* LiInSb (F-43m): r2SCAN meta-GGA formation energy from the elements -0.30 eV/atom
* marcasite-type OsSb2, temperature: 300, grain: 50: Boltzmann equation in PET-MAD, on a structure that the potential relaxed and DFT didn't orientationally averaged κ_ph at T = 300 K from the BTE with MLIP force constants 20.66 W m⁻¹ K⁻¹, lattice thermal conductivity along the most conductive direction at 300 K from the Boltzmann transport equation with a machine-learned potential 23.26 W m⁻¹ K⁻¹, lattice thermal conductivity along the least conductive direction at 300 K (BTE, machine-learned potential) 18.37 W m⁻¹ K⁻¹, max/min LTC anisotropy at 300 K (MLIP-BTE) 1.27, direction-averaged LTC in the isotopically pure limit at 300 K (MLP-based phonon BTE) 21.20 W m⁻¹ K⁻¹, avg. phonon linewidth/frequency (300 K, BTE, ML potential) 0.3 %
* RbCaRhH6 (F-43m): r2SCAN meta-GGA density 3.38 g/cm³, signed distance to the hull of all other phases (positive above) 42 meV atom⁻¹, cohesive energy (E_coh) 2.95 eV/atom
* orthorhombic GaK3P2 (Ibam), temperature: 300: Boltzmann equation in PBEsol average lattice thermal conductivity at 300 K (PBEsol) 1.12 W m⁻¹ K⁻¹
* tetragonal YbClF (P4/nmm): r2SCAN meta-GGA cell volume per atom 17.2 Å³/atom
* PbBrCl (Pnma): r²SCAN+rVV10 (remark: without LO-TO splitting) top zone-centre optical mode 199 cm^-1
* K3Cu4Se4 (Amm2): r²SCAN+rVV10 cell volume per atom 22.8 Å³/atom
* monoclinic PdSeS (Cc): r2SCAN meta-GGA high-frequency relative permittivity 19.32, wavenumber of the lowest optical phonon at the Γ point 107 cm^-1, wavenumber of the highest vibrational mode at the Brillouin zone center with TO–LO splitting 331 cm^-1, inverse effective dielectric constant (1/ε_∞ − 1/ε_0) 0.0041
* monoclinic Ca2P2O7 (C2/m): HSE06, of the electrons alone, at long wavelengths optical index n 1.596, optical birefringence 0.025 [measured: Ca2P2O7 (phase not stated): refractive index 1.6 (anisotropic crystal)]
* NaLi2Ir (Fm-3m): DFT-LDA total magnetic moment per atom 0.00 Bohr magnetons per atom
* Ti3Te (Pm-3n): r²SCAN+rVV10 formation energy from the elements -0.40 eV/atom
* In2GaAlO6 (P-6m2): r2SCAN meta-GGA formation energy from the elements -2.26 eV/atom
* orthorhombic SrLiBr3 (Cmcm): r²SCAN+rVV10 min. optical phonon freq. 62 cm^-1, wavenumber of the highest vibrational mode at the Brillouin zone center with TO–LO splitting 345 cm^-1, total width of the hyperbolic bands 218 cm^-1, lowest polar phonon frequency 64 cm^-1
* orthorhombic SnIBr (Pnma): r2SCAN meta-GGA high-frequency relative permittivity 6.28
* tetragonal Cu2BaSi2 (I4/mmm): r2SCAN meta-GGA total magnetic moment per atom 0.00 Bohr magnetons per atom
* rhombohedral SnLiN (R-3m): r²SCAN+rVV10, averaged at 300 K avg. m_h* 1.34 m₀
* tetragonal AlBe3Pd4 (P4/mmm): r2SCAN meta-GGA cell volume per atom 11.9 Å³/atom
* rhombohedral Mg2PI (R-3m): r²SCAN+rVV10, averaged at 300 K avg. m_h* 0.87 m₀
* orthorhombic SrNaSb (Pnma): a calculation of effective masses (r²SCAN on HSE06's structure, without spin-orbit coupling) effective hole mass m_h* along the direction of smallest mass 0.40 m₀, hole effective mass in the heaviest direction 1.59 m₀, energy separation to the next band at the valence band maximum 0.02 eV, minimum interband spacing to the next-higher band over near-edge electron states 0.00 eV, minimum splitting between the top two valence bands near the VBM 0.00 eV, r2SCAN mean effective mass m* of the heavier carrier type 0.67 m₀
* Bi2Al4O9 (Pbam): an optimally tuned hybrid (PBE-based, with a spin-orbit correction) calculated difference between the minimum direct gap and the fundamental gap with the optimally tuned hybrid functional 0.00 eV
* tetragonal BiAc2SbO2 (P-4m2): r²SCAN+rVV10 optical transmission window width above the lowest-energy plasmon 0.00 eV, width of the hyperbolic energy window 2.13 eV, C* 14, lightness L* 79, a* (CIE 1976 L*a*b*) 6, b* 13
* TaNiH (Cmc21): r2SCAN meta-GGA formation energy from the elements -0.15 eV/atom
* tetragonal Co2ThB2 (I4/mmm): r2SCAN meta-GGA ρ(300 K) 13.1 μΩ cm
* CaHF (F-43m): r²SCAN, at 300 K with vibrations V(300 K) from r2SCAN with phonon contributions 13.71 Å³/atom